Simulation summary

Within revTPSS, MnReRh4Al6 (I4/mmm) (remark: doubtful: it includes the strain energy of another functional's geometry) is found to have a formation energy from the elements of -0.8 eV atom⁻¹.
Within r2SCAN, AgInI4 (I-4) is found to have a formation energy from the elements of -0.7 eV atom⁻¹.
Within HSE06, TaW3 (P4/nmm) is found to have a formation energy from the elements of -0.1 eV atom⁻¹.
W2IrCu (I4/mmm) was studied in MACE-MPA-0 (machine-learned potential), where its formation energy from the elements equals 0.1 eV atom⁻¹.
Within MS-B86bl, ZrVNiSi3 (Amm2) is found to have a formation energy from the elements of -0.5 eV atom⁻¹.
Within optB86b-vdW, BaCaAg2AsP (C2/m) (remark: doubtful: it includes the strain energy of another functional's geometry) is found to have a formation energy from the elements of -0.8 eV atom⁻¹.
Within PET-MAD-S 1.6 (machine-learned potential), W2Nb2Si7Ge (I4mm) is found to have a formation energy from the elements of -0.3 eV atom⁻¹.
La3In2Ga (P-3m1) was studied in PET-MAD-S 1.6 (machine-learned potential), where its formation energy from the elements equals -0.6 eV atom⁻¹.
CdZn3S3Se (Pmm2) was studied in SevenNet-l3i5+D3(BJ) (machine-learned potential), where its formation energy from the elements equals -0.8 eV atom⁻¹.
Within PBEsol, Cs2RbKCl2F2 (P2/m) is found to have a formation energy from the elements of -2.2 eV atom⁻¹.
Au2GeS3 (Cc) was studied in vdW-DF3-opt1, where its formation energy from the elements equals -0.1 eV atom⁻¹.
Sc2TiPt3 (Immm) was studied in SOGGA11, where its formation energy from the elements equals -1.2 eV atom⁻¹.
Cd4HgSe2Te3 (R3m) was studied in r2SCAN, where its formation energy from the elements equals -0.5 eV atom⁻¹.
PdAg2Br6 (P-31m) was studied in vdW-DF3-opt1, where its formation energy from the elements equals -0.5 eV atom⁻¹.
Pt2SnPdSe8 (P-1) was studied in rev-vdW-DF2, where its formation energy from the elements equals -0.3 eV atom⁻¹.
NaAgAu2Se2 (C2/m) was studied in r2SCAN, where its formation energy from the elements equals -0.4 eV atom⁻¹.
RhCo3Zn4 (P4/mmm) was studied in HSE06 (remark: doubtful: the cell isn't fully relaxed), where its formation energy from the elements equals -0.2 eV atom⁻¹.
Within optB88-vdW, PbAl2S4 (I422) is found to have a formation energy from the elements of -1.2 eV atom⁻¹.
ScPtAg (I4mm) was studied in HSE06, where its formation energy from the elements equals -0.8 eV atom⁻¹.
Within LDA, HgZn3S3Se (R3m) (remark: doubtful: it includes the strain energy of another functional's geometry) is found to have a formation energy from the elements of -0.7 eV atom⁻¹.
Rb2BeO2 (I4/mmm) was studied in PBEsol+D3(BJ), where its formation energy from the elements equals -1.8 eV atom⁻¹.
Within PBEsol, Ta5Nb3Pt2 (Amm2) is found to have a formation energy from the elements of -0.2 eV atom⁻¹.
Cs2Sn2BrCl5 (Cm) was studied in LDA (remark: doubtful: it includes the strain energy of another functional's geometry), where its formation energy from the elements equals -1.5 eV atom⁻¹.
AlNbO4 (I-4m2) was studied in RPA@r2SCAN, where its formation energy from the elements equals -2.9 eV atom⁻¹.